HfSc2Ru4In (space group C2/m) by r2SCAN+SOC (remark: doubtful: it includes the strain energy of another functional's geometry) => excess enthalpy over a mechanical mixture of R-3m Hf₃Ru₄In and R-3m Sc₃Ru₄In -21.96 meV atom⁻¹